Calculated properties

Si0.5Ge0.5(100), with OH on each dimer's Si and H on its Ge, on alternate sides of the row, recoil ejection of Si(OH) from the surface, kick along the outward normal to the group Si(OH) as a whole, which has 3 Si-Ge bonds to the surface and whose Si lies 2.10 Å below the highest atom, 1.22 nm² cell at 0 K by r2SCAN meta-GGA (remark: Bader's method divides the host's own bonds unreliably) -> Bader charge of the kicked Si (before the kick) 1.16 e, mean Bader charge of the Ge bonded to it (before the kick) -0.14 e
Si(110) with singly terminated top-layer atoms (7.2 per nm² carrying F instead of H, any others keeping H), recoil ejection of SiF from the surface, center-of-mass impulse on SiF along the outward normal, with its Si atom 1.33 Å below the highest atom and 3 Si-Si bonds to the substrate, cell area 1.25 nm², T = 0 K by r2SCAN meta-GGA (remark: Bader's method divides the host's own bonds unreliably) -> Bader charge of the kicked Si (before the kick) 0.81 e, mean Bader charge of the Si bonded to it (before the kick) 0.54 e